Simulation summary

Crystal & Space group & Case & Functional & Remark & Result \\
\hline
polar o-phase (Pca21) Hf0.5Zr0.5O2 (001) film with 6 layers of metal ions and vacuum on both sides & - & polar axis c, Hf and Zr in alternating planes, 1×2 cell, with 2 OH⁻ on the positive face and 2 H⁺ on the negative face, doped with 1 Be for Hf and 1 O vacancy per 53 Å² cell, dopants in the outermost cation layer at the positive face & r²SCAN+rVV10 & not checked against measurements; includes a lasting rearrangement of the host & mean bond-vector displacement upon doping in cation plane 1, counted from the positive polarization face 0.89 Å; mean bond-vector displacement upon doping in cation plane 2, counted from the positive polarization face 0.14 Å; mean bond-vector displacement upon doping in cation plane 3, counted from the positive polarization face 0.05 Å; mean bond-vector displacement upon doping in cation plane 4, counted from the positive polarization face 0.02 Å; mean bond-vector displacement upon doping in cation plane 5, counted from the positive polarization face 0.01 Å; mean bond-vector displacement upon doping in cation plane 6, counted from the positive polarization face 0.00 Å \\
breakdown of CHOH already adsorbed on rhodium (100) into CH* and OH* & - & - & optB88-vdW//rev-vdW-DF2 & the same calculation in rev-vdW-DF2 missed its lab check & Ea from the adsorbed reactant 0.41 eV \\
cubic AlSb & F-43m, cubic & under (111)[11-2] shear, all other stress components relaxed & r²SCAN & - & strain energy at 1.4% shear strain 0.5 meV/atom; strain energy at 3.5% shear strain 2.9 meV/atom; strain energy at 7% shear strain 11.3 meV/atom; strain energy at 10.5% shear strain 24.5 meV/atom; strain energy at 14% shear strain 42.0 meV/atom; strain energy at 17.5% shear strain 63.0 meV/atom \\
Ge(110), with one H on each top Ge atom & - & etch step (*Ge)(*GeH)2Ge• + NF3(g) → (*Ge)(*GeH)2GeF + NF2(g) (the dangling bond taking F from NF3), 1.36 nm² cell & HSE06-D3(BJ)//r²SCAN+rVV10 with a ωB97M-V cluster correction & not checked against measurements & pre-reaction adsorption energy (negative = favorable) -0.12 eV; energy of the separated products relative to the separated reactants -2.32 eV; energy of the adsorbed products relative to the separated reactants -2.45 eV; desorption energy E_des of the volatile product 0.12 eV \\